formula; space group; case; measured; theory; remark; result
ordered Ba₀.₅Ca₀.₅TiO₃; P4/mmm; -2.4% biaxial strain in the (110) plane, other dimensions held; -; DFT (PBE); -; "mean distance to the nearest neighbour 2.079 Å; shortest distance from Ti to its first shell of neighbours 1.868 Å; longest distance from Ti to its first shell of neighbours 1.982 Å"
ordered InAs₀.₂Sb₀.₈; Imm2; -; -; SevenNet-0+D3(BJ) (machine-learned potential); -; "shear modulus (Hill average) 11.75 GPa; Young's modulus (Hill average) 32.30 GPa; Poisson's ratio (Hill average) 0.375; Vickers hardness (empirical estimate) 1.774 GPa; longitudinal speed of sound in a polycrystal 3.235 km/s; transverse speed of sound in a polycrystal 1.447 km/s"
Mg₂PdZn; P4/mmm; -; -; revTPSS; doubtful; mean Fermi velocity 9.656 10⁵ m/s
fluorite-type strontium chloride; Fm-3m; started as fluorite; -; DFT (PBEsol); -; energy relative to the Pnnm structure -56.76 meV/atom
CrTi₄NbN₆; P-3m1; -; -; PET-OMat-S (machine-learned potential); -; energy of formation -1.42 eV per atom
NbW; Cmmm; on the lattice of VW; -; DFT (PBEsol); without LO-TO splitting; top optical phonon 313 cm⁻¹
In₂AlAs₂Sb; P3m1; -; -; DFT (PBEsol); -; lowest optical phonon at the zone centre (negative if imaginary) 29.92 cm⁻¹
DyCoSi3; Pm-3m; -; -; DFT (PBE); 4f levels left out; calculated gap between filled and empty bands at the mesh's k-points, which can be wider than the band gap (0 if under 0.1 eV) 0.00 eV
silicon carbide; R-3m; -; SiC (phase not stated): formation enthalpy -65.3 kJ/mol (298 K); PET-OMat-S (machine-learned potential); -; energy of formation 0.04 eV per atom
Ni3Cu3Sn2; R3m; at 1.5 GPa; -; LDA (VWN); -; density of states within about 0.2 eV of the Fermi level 0.448 states/eV per atom
La₂FeGa₈; P4/mmm; -; -; DFT (PBE); -; calculated gap between filled and empty bands at the mesh's k-points, which can be wider than the band gap (0 if under 0.1 eV) 0.00 eV
yttrium niobate; P2₁/c; +1.2% uniaxial strain along [001]; unstrained YNbO4 (C2/c): density 5.52 g/cm³; DFT (PBE); -; "lattice constant a 5.897 Å; lattice constant b 4.963 Å; lattice constant c 5.896 Å; density 5.079 g/cm³; mean distance to the nearest neighbour 2.021 Å; shortest distance from Nb to its first shell of neighbours 1.947 Å"
CaH2; P42/mnm; at 16 GPa; -; PET-MAD-S 1.6 (machine-learned potential); without LO-TO splitting; top optical phonon 1608 cm⁻¹
LaOs₄Sb₁₂; Im-3; at 2 GPa; -; DFT (r2SCAN); -; volume 23.8 Å³ per atom
LaRhGe₃; I4mm; -; -; DFT (r2SCAN); -; density of states within about 0.2 eV of the Fermi level 0.312 states/eV per atom
Pb2ZrSnO6; P4/mmm; on the lattice of Ba2ZrSnO6; -; DFT (PBEsol); without LO-TO splitting; top optical phonon 697 cm⁻¹
ordered W₀.₅Mo₀.₅Si₂; C2/m; +1.5% biaxial strain in the (001) plane; -; DFT (PBEsol); -; density of states within about 0.2 eV of the Fermi level 0.105 states/eV per atom
Mg₂ZnO₃; Pmmm; at 6 GPa; -; rigid-ion Morse (force field); -; volume 9.1 Å³ per atom
NiAs-type NiTe; P63/mmc; +1% biaxial strain in the (0001) plane; -; MACE-MPA-0 (machine-learned potential); -; "energy relative to the unstrained cell 1.957 meV/atom; mean in-plane stress, positive in tension 1.666 GPa"
ordered AlP₀.₂₅As₀.₅Sb₀.₂₅; Pmm2; +2.4% uniaxial strain along [100]; -; DFT (PBEsol); -; volume 24.0 Å³ per atom
ordered Hf₀.₂₅Zr₀.₇₅S₂; P-4m2; -; -; DFT (PBE); -; energy of formation -1.33 eV per atom
Co2FeAl; Fm-3m; -; -; DFT (PBE); -; volume 11.6 Å³ per atom
BaPI; Cc; +2.4% biaxial strain in the (100) plane, other dimensions held; -; HSE06@PBE; -; calculated smallest direct gap 0.944 eV
aluminum nitride; -; +1.6% biaxial strain in the (10-10) plane; unstrained AlN (P63mc): electronic permittivity 4.6; DFT (LDA); -; mean electronic relative permittivity 4.580